Fe (space group Im-3m, No. 229), under [110] uniaxial tensile stress by RPBE (remark: functionals differ widely for this metal; past the first instability in PBEsol) => tensile stress (true) at 15% extension 20.7 GPa, tensile stress (true) at 17.5% extension 23.3 GPa, tensile stress (true) at 20% extension 25.6 GPa, tensile stress (true) at 22.5% extension 27.4 GPa, tensile stress (true) at 25% extension 28.7 GPa, tensile stress (true) at 27.5% extension 29.7 GPa
monoclinic Ga2O3, (Ca_Ga + Si_Ga) complex, charge +1, spin 1/2, on the Ga site with 4 O at a mean 1.84 Å and the Ga site with 6 O at a mean 2.00 Å, about C1 symmetry, nucleus: O with 2 Ga at 1.91 to 2.06 Å and 1 Ca at 2.32 Å, with the most spin by HSE06 => ¹⁷O HFC principal value Aii (lowest in magnitude) 72.7 MHz, ¹⁷O principal hyperfine coupling constant (middle by magnitude) 75.8 MHz, oxygen-17 hyperfine interaction tensor eigenvalue farthest from zero -306 MHz, core-polarisation term of the isotropic ¹⁷O HFCC 107 MHz
Ag, (Nb_Ag + V_Ag) complex, most stable configuration on the diffusion path by RPBE (remark: a rival form or path lies close; the same calculation in PBEsol missed its lab check) => lowest principal value of the force dipole tensor (positive when it dilates the crystal) -1.6 eV, median of the three elastic dipole tensor eigenvalues (positive when the crystal tends to expand) -1.5 eV, highest principal component of the elastic dipole tensor, P_max (positive for expansion of the host) -1.5 eV
a-Si:H with 10 at.% H (H12Si108 model), reaction Si-Si + CH3OH → Si-OCH3 + H-Si of one molecule with one Si-Si bond, at one typical 2.29 Å bond, attacked Si bonded to 2 H and 2 Si, leaving Si bonded to 4 Si at 101°, 103° and 132° to the bond by transition-state theory on r2SCAN+rVV10 (remark: not checked against measurements; a learned potential made the glass; other bonds change too; may be several orders of magnitude too high; the highest of 2 saddles; the attacked bond doesn't fully break; a higher saddle may lie on the way; no tunnelling or back reaction) => log₁₀ of the elementary-step rate constant in s⁻¹ once the molecule has reached the bond, at 25 °C -13.4
elementary step AlH2(CH3)* → AlH2* + CH3* on RuAl(110) with mixed Al/Ru termination by harmonic transition-state theory on optB88-vdW//rev-vdW-DF2 (remark: the same calculation in rev-vdW-DF2 missed its lab check on barriers; the barrier may be far too high, as the path may not begin at the reactant's lowest pose; no saddle, as the path falls straight to the products) => log10 of the reverse rate constant in s⁻¹ at 300 °C, per site at unit coverages 9.9, log10 of the reactive uptake coefficient per gas-surface collision at T = 300 °C 0.0
Si, (Pt_Si + Sb_Si) complex, spin-polarized, total moment 1 μB at charge state 0 and 0 μB at charge state -1 by r2SCAN (remark: the spin is unsure; the carrier changes its orbital on the way; such barriers missed their lab check, and real ones can be far lower) => classical electron-capture energy barrier from the crossing of the configuration-coordinate curves, initial charge 0 0.04 eV, ΔEb for e⁻ capture (Marcus), initial charge state 0 0.02 eV, Eb (Marcus), hole capture, q = -1 0.62 eV
fluorinated monoclinic HfO2(-111), with 18.3 F per nm², reaction HfCl2* + F* + HCl(g) → HfCl3* + HF(g) at a top Hf atom (originally bonded to 6 F; already out on the surface, 6.3 Å from its lattice site), in a rebuilt form of the surface, 1.31 nm² cell by RPBE//r2SCAN+rVV10 (remark: not checked against measurements; the surface has many rebuilt forms, and lower ones may exist; the surface is metastable, as it has a lower form) => ΔE of ligand uptake 0.36 eV
reaction Ir(Me-amd)(CO)2* → Ir(Me-amd)(CO)* + CO* on Ir(111) precovered with 7.4 Si per nm², 1.61 nm² cell, Me-amd: N,N'-dimethylacetamidinate by harmonic transition-state theory on rev-vdW-DF2 (remark: this method missed its lab check on clean surfaces' barriers; the surface itself rearranges; the barrier may be far too high, as the path may not begin at the reactant's lowest pose; may be too fast, as any rise to the separated fragments isn't counted) => log10(k1/s⁻¹), forward step, T = 200 °C -5.2, log10(k1/s⁻¹), forward step, T = 300 °C -1.9, log10(k1/s⁻¹), forward step, T = 400 °C 0.4
monoclinic (P21/c) ZrO2 with Al on 6.25% of cation sites and Cl on 3.12% of anion sites, fully relaxed, single Zr30Al2O62Cl2 SQS by LDA (remark: not checked against measurements) => ⟨ε∞⟩ 5.23
Si-substituted AlSb (F-43m, Sb-site dopant fraction 6.25%, dopant concentration 1.1×10²¹ cm⁻³), periodic dopants (q = 0), undoped r2SCAN+rVV10 cell by r2SCAN (remark: not checked against measurements) => change in the Fermi level's distance below the VBM on including SOC (rigid bands of the undoped host holding as many holes) 0.159 eV
C solute at the CSL-matched Cu(111)‖W(110) interface, most stable site, 1 solute atom per 1.11 nm² of interface area, commensurate at 10:8 surface cells, rotation 5.3°, ε(W) = -0.3% and -2.3% by r2SCAN (remark: an idealized interface, with no sites tried inside the W) => solute-to-nearest-Cu distance for the C solute 1.93 Å, solute-to-nearest-W distance for the C solute 2.05 Å, q_Bader of the C solute -1.40 e, V_Vor(C solute) 8.4 Å³
rutile GeO2, point defect Tc_Ge, spin-polarized, total moment 1 μB at charge state +2 and 2 μB at charge state +1 by DD-r2SCAN (remark: such values missed their lab check) => Eem for electron capture at q = +2 (vertical, if radiative) 3.30 eV, vertical optical ionization energy, electron to the conduction band, initial charge state +1 4.97 eV, vertical optical ionization energy, hole to the valence band, initial charge state +2 1.70 eV
V_O with H and F added, near the amorphous SiO2/amorphous InGaZnO4 interface, distance from interface 1 into the amorphous SiO2: 0.3 Å by HSE06 (remark: one site in one model; shallow levels aren't counted) => q for E_VBM ≤ EF ≤ E_CBM in a-InGaZnO4 2 e
Si2CN4 (space group Aea2, No. 41), point defect In_C, μ_In − μ_In(elemental) = -0.23 eV, μ_C − μ_C(elemental) = 0 eV by r2SCAN with HSE06 band edges (remark: the host itself is unstable; the chemical potentials are unsure; not converged with the cell's size; an unsure finite-size correction; not checked against measurements) => charge-state +3 formation energy (EF at the VB maximum) 3.26 eV, charge-state -3 formation energy (EF at the VB maximum) 16.05 eV, charge-state -4 formation energy (EF at the VB maximum) 22.46 eV
zinc-blende ZnSe (space group F-43m), vacancy of Se, net spin 0 μB at charge +2 and 1 μB at charge +1 by HISS (remark: one charge is never the lowest (negative U); one vibration describes it poorly; from an extrapolated curve; such barriers missed their lab check, and real ones can be far lower) => classical electron-capture energy barrier from the crossing of the configuration-coordinate curves, initial charge +2 0.01 eV, ΔEb for e⁻ capture (Marcus), initial charge state +2 0.02 eV, height of the crossing point above the initial-state minimum in the configuration coordinate diagram, hole capture at q = +1 0.30 eV, Eb (Marcus), hole capture, q = +1 0.46 eV
Ge-doped polar orthorhombic Hf0.75Zr0.25O2 (Pca2₁) with Ge on 3.12% of cation sites, zero stress, single Hf23Zr8GeO64 SQS cell, homogeneous polarization switching with polar and spacer layers interchanged by r2SCAN (remark: not checked against measurements) => ΔE(reversed − initial), same dopant site occupancy -1.2 meV per formula unit, Psp (half the switching charge along c) 47.6 μC/cm²
dissociation of adsorbed HCOOH into adsorbed COOH and H on CO-precovered Ru(0001) (5.9 CO per nm²), periodic surface cell of 1.02 square nanometres by RPBE//rev-vdW-DF2 (remark: the barrier may be too high, as the path starts above the reactants' lowest state; any barrier to entering the layer is left out) => Ea,app (from the gas-phase reactant) 0.77 eV
bare monoclinic ZrO2(-111), ordered monolayer of the amine C10H6F17N (R-NH2 → RNH2*, R = 1H,1H,2H,2H-perfluorodecyl), 3.38 molecules per nm², 3 per cell by rev-vdW-DF2 (remark: this kind of calculation missed its lab check; such changes were mostly too negative) => coating-induced work function change Δφ from the vacuum level shift under flat-band conditions -1.05 eV
a single Na adatom on Rh(110) by transition-state theory on r2SCAN+rVV10 with PBEsol's prefactor (remark: this method missed its lab check on barriers; the slab's magnetism may be an artefact) => hop frequency per pathway in the easiest direction at 25 °C 5.9e+10 s⁻¹
adsorbed NO on Al/Cu-terminated η2-CuAl(001), axes b < c < a, periodic surface cell of 1.23 square nanometres by rev-vdW-DF2 (remark: the surface itself rearranges; at best metastable in rev-vdW-DF2) => work function at an adsorbate density of 5.7 nm⁻² 5.59 eV, mean Bader charge per adsorbate at 5.7 per nm² -2.18 e
α-cristobalite SiO2(101) with a single-silanol density of 4.9 nm⁻², reaction O-H* + GeCl4 + NMe3 → O-GeCl3* + NMe3·HCl (first ligand exchange), computational cell spanning 1.63 nm^2 by rev-vdW-DF2//r2SCAN+rVV10 (remark: not checked against measurements) => E_coads of both molecules prior to reaction, negative for binding -1.35 eV, reaction energy with reactants and products at infinite separation -0.45 eV, energy of reaction ΔEr at the most favourable site studied (reactants and products both separated) -0.67 eV, reaction energy ΔEr before product desorption, referenced to the separated reactants -1.63 eV, desorption energy of the gas-phase product 1.18 eV
amorphous Ga-Zn-O with Ga:Zn = 5:1, O atom (neighbours Ga at 1.85 Å (which has 4 O), Ga at 1.94 Å (4 O), Ga at 2.05 Å (5 O); H at 2.25 Å; 2.25 Å from the defect) at interstitial H (charge -1; as H on metal; nearest metals Zn at 1.6 Å, Ga at 1.8 Å, Ga at 2.7 Å, Ga at 2.8 Å and Ga at 2.8 Å) by HSE06 ΔSCF on r2SCAN geometries (remark: not checked against measurements; a learned potential made the glass; usually not the lowest form at this charge; without the cell's charged background, about 0.2 eV higher per unit of positive charge) => EB(O 1s) − ⟨EB(O 1s, defect-free film)⟩ -0.49 eV
product complex of the gas-phase ligand exchange Pt(CH3)2(cod) + AlH(CH3)2 → PtH(CH3)(cod) + Al(CH3)3, singlet; cod: 1,5-cyclooctadiene by PW6B95-D3(BJ)//ωB97X-D3(BJ) (remark: not checked against measurements) => relative enthalpy ΔH at 298 K (isolated reactants taken as zero) -102.4 kJ mol⁻¹
isolated V adatom on W(110) by r2SCAN+rVV10 (remark: this method missed its lab check on barriers; functionals disagree on its spin) => lowest hopping diffusion barrier 0.567 eV